Simulation summary

When Fe<sub>4</sub>TiSi<sub>3</sub> (P4/mmm) is calculated with DFT-PBEsol, the N(E) within ~0.4 eV of E<sub>F</sub> is 0.396 states/eV per atom.
Experiment gives Ag (Fm-3m) a mean surface energy of 1.14 J/m² (crystal-vapor). When the 4H hexagonal silver (11-20) surface (film 8.6 angstroms in thickness) is calculated with DFT (LDA) (remark: doubtful: it includes the strain energy of another functional's geometry), the E<sub>surf</sub> is 1.27 J/m2.
We ran DFT (r2SCAN) on a Ni<sub>Pt</sub> center in 1T-platinum ditelluride (substituted fraction x = 1/9) and found that its ΔE<sub>sub</sub> is 0.68 eV.
We ran DFT (r2SCAN) on Mg<sub>2</sub>NiS<sub>3</sub>O (Amm2) and found that its mean atomic volume is 16.0 A^3/atom.
When an Al<sub>Ga</sub> center (14-fold site) in Ti<sub>4</sub>NbGa<sub>3</sub> (I4/mmm) (substituted fraction x = 1/12) is calculated with PET-MAD-S 1.6 (machine-learned potential) (remark: doubtful: it relaxed to a cell whose proportions differ from the given one's by over 8%), the ΔE<sub>sub</sub> is 0.20 eV.
We ran DFT (r2SCAN) on a neutral Va<sub>Sc</sub> center (next to 2 Se) in Sc<sub>6</sub>Te<sub>2</sub>Se (C2/m) (27-atom supercell, elemental reference states) and found that its E<sub>f</sub> is 0.68 eV.
When a film, in (10-10) orientation, of Sr<sub>2</sub>Ag<sub>6</sub>Sn (about 10 Å thick, orientation given in the ordered crystal's axes, with copper in place of the outermost silver) is calculated with vdW-DF-cx, the WF is 2.56 eV.
When a neutral Va<sub>Hf</sub> center (site 1 of 3) in Hf<sub>3</sub>Pt<sub>2</sub>S<sub>3</sub>Se<sub>7</sub> (P3m1) (45-atom supercell) is calculated with HSE06+D3(BJ), the computed highest occupied to lowest unoccupied eigenvalue gap is 0.000 eV.